First-principles data

Formula, Space group, Method, Formation energy from the elements [eV atom⁻¹]
Al3Rh8Mg4Si, "Pm-3m, #221", r²SCAN+rVV10, -0.88